DFT results

| Compound | System | Theory | Remark | Result |
|---|---|---|---|---|
| gas-phase reaction TeMe(OSiMe3) → TeMe + OSiMe3 | - | CCSD(T)//PBE0-D3(BJ) | not checked against measurements; spin-orbit coupling is treated only roughly | bond dissociation enthalpy at 298 K 277.3 kJ/mol |
| gas-phase reaction Fe(vtms)(CO)4 → Fe(vtms)(CO)3 + CO | vtms: vinyltrimethylsilane | CCSD(T)//PBE0-D3(BJ) | a ground state's spin is unsure; a large T1 diagnostic | bond dissociation enthalpy at 298 K 124.5 kJ/mol |
| gas-phase reaction GeMe2Cl2 → GeMe2Cl + Cl | - | r2SCAN-D4//PBE0-D3(BJ) | - | bond dissociation enthalpy at 298 K 410.8 kJ/mol |
| gas-phase reaction Ga(dmae)3 → Ga(dmae)2 + dmae | dmae: 2-dimethylaminoethoxo | r2SCAN-D4//PBE0-D3(BJ) | not checked against measurements | bond dissociation enthalpy at 298 K 354.1 kJ/mol |
| the gas-phase reaction NHBr2 → NHBr + Br | - | ωB97M(2)//PBE0-D3(BJ) | not checked against measurements | bond dissociation enthalpy at 298 K 164.4 kJ/mol |
| the gas-phase reaction RhCp(CO)(thf) → RhCp(thf) + CO | thf: tetrahydrofuran | PBE0-D3(BJ) | not checked against measurements | bond dissociation enthalpy at 298 K 218.0 kJ/mol; reaction entropy at 298 K and 1 bar 167 J/(mol K) |
| gas-phase reaction GeMe3(Me-amd) → GeMe3 + Me-amd | Me-amd: N,N'-dimethylacetamidinato | CCSD(T)//PBE0-D3(BJ) | not checked against measurements; the program warned about an electronic state | bond dissociation enthalpy at 298 K 353.8 kJ/mol |
| gas-phase reaction InMe2(OtBu) → InMe2 + OtBu | - | ωB97M(2)//PBE0-D3(BJ) | not checked against measurements | bond dissociation enthalpy at 298 K 346.8 kJ/mol |